{"formula": "trigonal Mg4Hg2SeTe5", "sg": "P3m1", "case": "+0.8% uniaxial strain along [11-20]", "xc": "DFT-PBEsol", "remark": "without LO-TO splitting", "highest Γ-point phonon frequency [cm^-1]": 292}
{"formula": "MnGa", "sg": "Cmcm", "xc": "PBEsol+SOC", "near-Fermi-level density of states (DOS, window half-width ≈ 0.2 eV) [states/eV per atom]": 0.725, "largest atomic spin magnetic moment [μB]": 2.914, "maximum absolute local orbital moment [μB]": 0.017}
{"formula": "tetragonal NiCuSb", "sg": "P4/nmm", "xc": "DFT-PBEsol", "formation energy per atom [eV/atom]": -0.13}
{"formula": "triclinic Sn2Ti2Te3SSe4", "sg": "P1", "case": "+2.4% shear strain between [010] and [001]", "xc": "SevenNet-l3i5 (machine-learned potential)", "E_strain [meV per atom]": 0.395, "tangential stress [GPa]": 0.145}
{"formula": "trigonal La2Cs2SSe3", "sg": "P3m1", "case": "+1.5% biaxial strain in the (0001) plane", "xc": "DFT-PBEsol", "E_strain [meV per atom]": 3.244, "mean in-plane normal stress in the tension-positive convention [GPa]": 1.008}
{"formula": "orthorhombic Cd2Mg3O5", "sg": "Immm", "xc": "DFT-HSE06", "calculated smallest direct gap [eV]": 3.362}
{"formula": "orthorhombic Ag3Ru3Mo2", "sg": "Amm2", "xc": "r²SCAN+SOC", "volume [Å3/atom]": 15.4}
{"formula": "Ba3Ti2S6", "sg": "I4/mmm", "case": "-1% biaxial strain in the (001) plane", "xc": "DFT-PBEsol", "volume [Å3/atom]": 24.2}
{"formula": "Al2NP", "sg": "P3m1", "xc": "BEEF-vdW", "formation energy per atom [eV/atom]": -0.71}
{"formula": "tetragonal Ga2In2BSb5", "sg": "I-4m2", "xc": "MACE-MPA-0 (machine-learned potential)", "elastic stiffness constant C44 [GPa]": 27.41, "Poisson's ratio (Voigt–Reuss–Hill average)": 0.319, "Vickers hardness H_V from an empirical formula [GPa]": 3.076, "isotropic aggregate V_P [km/s]": 3.717, "transverse acoustic velocity v_T in polycrystalline form [km/s]": 1.918, "elastic Debye temperature θ_D [K]": 206.6}
{"formula": "orthorhombic tantalum digermanide", "sg": "Fddd", "xc": "vdW-DF2", "calculated VBM–CBM gap [eV]": 0.00, "measured": "TaGe2 (C40, P6222): band gap = 0 eV (a metal, no gap)"}
{"formula": "cubic EuAgMgCa", "sg": "F-43m", "xc": "DFT-r2SCAN", "remark": "not the ground state; without LO-TO splitting", "highest Γ-point phonon frequency [cm^-1]": 198}
{"formula": "TiCuZnAl", "sg": "F-43m", "xc": "DFT-PBEsol", "elastic stiffness constant C44 [GPa]": 87.92, "Drude ħω_p (rms average over x, y and z) [eV]": 3.852, "ρ_0λ averaged over transport directions [10⁻¹⁶ Ω m²]": 14.96, "Poisson's ratio (Voigt–Reuss–Hill average)": 0.330, "isotropic aggregate V_P [km/s]": 5.699, "transverse acoustic velocity v_T in polycrystalline form [km/s]": 2.874}
{"formula": "rhombohedral ZnAuSrBa", "sg": "R3m", "xc": "vdW-DF-cx", "formation energy per atom [eV/atom]": -0.44}
{"formula": "Pb2SrS3", "sg": "Immm", "xc": "DFT (LDA)", "volume [Å3/atom]": 25.3}
{"formula": "TaRhPdAg", "sg": "Pmmm", "xc": "DFT-r2SCAN", "formation energy per atom [eV/atom]": -0.11}
{"formula": "orthorhombic MgCaBaTe3", "sg": "Cmcm", "case": "+3% biaxial strain in the (100) plane, other dimensions held", "xc": "vdW-DF3-opt2", "E_strain [meV per atom]": 10.37, "mean in-plane normal stress in the tension-positive convention [GPa]": 1.544}
{"formula": "La3ZnCd2", "sg": "P4/mmm", "xc": "DFT-HSE06", "compression modulus [GPa]": 45}
{"formula": "monoclinic Ir10MoTa", "sg": "C2/m", "xc": "OFR2", "remark": "doubtful: it includes the strain energy of another functional's geometry", "formation energy per atom [eV/atom]": -0.32}
{"formula": "tetragonal Ga5NiSc", "sg": "P4/mmm", "xc": "DFT-r2SCAN", "a-axis length [Å]": 4.140, "c lattice constant [Å]": 6.516, "ρ_calc [g/cc]": 6.724, "⟨d_NN⟩ [Å]": 2.561}
{"formula": "trigonal Zn3Hg3Cd2Se8", "sg": "P3m1", "xc": "DFT-HSE06", "calculated smallest direct gap [eV]": 0.722}
{"formula": "BiRhF6", "sg": "R-3", "xc": "DFT-PBEsol", "harmonic average of the effective mass of holes over crystal directions [mₑ]": 2.827, "modulus of rigidity (Hill average) [GPa]": 16.96, "E_Hill [GPa]": 40.42, "elastic stiffness constant C11 [GPa]": 36.23, "elastic stiffness constant C12 [GPa]": 2.05}
{"formula": "trigonal Ga5In3Se5S3", "sg": "P3m1", "case": "-0.75% biaxial strain in the (0001) plane", "xc": "HSE06+D3(BJ)", "lowest zone-centre optic mode frequency (negative when imaginary) [cm^-1]": 15.44}
{"formula": "orthorhombic B4P2AsSb", "sg": "Amm2", "case": "at 10 GPa", "xc": "DFT-HSE06", "calculated VBM–CBM gap [eV]": 1.21}